Calculated properties

When orthorhombic FeCu5Y2Ba4O14 (130) (Cmmm, #65) (outermost layer half a layer of O, subsurface half a layer of O, O, O, BaCu and YCu and, on the other side, outermost layer half a layer of O, subsurface half a layer of O, O and O) is calculated with r²SCAN, the surface energy averaged over both terminations is 1.08 J m-2 and the directionally averaged mean tensile surface stress f is 0.9 N/m.

We ran r²SCAN on orthorhombic CoYSi2 (110) (Cmcm, #63) (outermost layer Y, subsurface Si) and found that its Y surface-atom displacement along the outward normal, referenced to the slab center is -0.26 Å.